Computed values

| Crystal | Symmetry | Theory | Remark | Formation energy [eV per atom] |
|---|---|---|---|---|
| monoclinic BaCa₃O₅Sr | Cm, #8 | r2SCAN+D3(BJ) | doubtful: it includes the strain energy of another functional's geometry | -3.08 |